First-principles data

Calculations on Lu_{In} (10-fold site) in tetragonal indium monotelluride (I4/mcm) (substitution level 1/16) with r2SCAN (remark: doubtful: the cell's symmetry or starting geometry may have kept it from a lower structure) yield a mean distance from the doped site to its 10 nearest neighbours of 3.438 Å.
Calculations on rhombohedral Al₈AsP₃Sb₄ (R3̄m) with PET-MAD-S 1.6 (machine-learned potential) yield a volume of 19.9 Å³ per atom.
With HSE12, we obtain for As_{S} in tetragonal MgHgS₂ (I4̄2d) (substitution level 1/16) (remark: doubtful) a calculated widest gap near the Fermi level of 0.960 eV, a net spin moment of the cell of 1 μB and a largest spin moment on one atom of 0.391 μB.
With r2SCAN, we obtain for Bi_{Zn} in triclinic KZnB₃O₆ (P1̄) (substitution level 1/4) a net spin moment of the cell of 1 μB.
With HSE06+D3(BJ), we obtain for V substituting for Ga in β-GaSe (P63/mmc) (1 in 16) (remark: doubtful: it includes the strain energy of another functional's geometry) a substitution energy of 0.77 eV.
Calculations on rhombohedral BaPdNiGa (R3m) with MACE-MPA-0 (machine-learned potential) yield a shear modulus (Hill average) of 19.67 GPa, a Young's modulus (Hill average) of 52.17 GPa, an elastic constant C11 of 99.49 GPa, an elastic constant C12 of 51.06 GPa, an elastic constant C13 of 20.44 GPa and an elastic constant C33 of 78.91 GPa.
Calculations on the (010) face of orthorhombic CaMg₂S₃ (Immm) (10.8-Å-thick slab) with PET-OMat-S (machine-learned potential) yield a surface energy of 0.34 J/m².
Calculations on the (101̄0) face of α-lithium iodate (9.4-Å-thick slab) with vdW-DF-C09 yield an ionization potential of 6.35 eV.
Calculations on the (100) surface of In4GaNAs4 (I-4) (13.6 Å film) with HSE03 yield a calculated smallest direct gap of 1.089 eV.
Calculations on Pd_{La} (q = 0) (12-fold site) in tetragonal La₂Pd₅Ge₂ (P4/mmm) (36-atom supercell, referenced to the pure elements) with BEEF-vdW (remark: doubtful: it includes the strain energy of another functional's geometry) yield a defect formation energy of 2.37 eV.
With r2SCAN+rVV10, we obtain for In_{Sn} in orthorhombic ZrSnS₄ (Pmn2₁) (substitution level 1/4) a calculated gap between filled and empty levels of 0.000 eV.
With r2SCAN, we obtain for Li_{Co} in cubic Mn₂CoAl (F4̄3m) (substitution level 1/8) a net spin moment of the cell of 66 μB and a largest spin moment on one atom of 3.759 μB.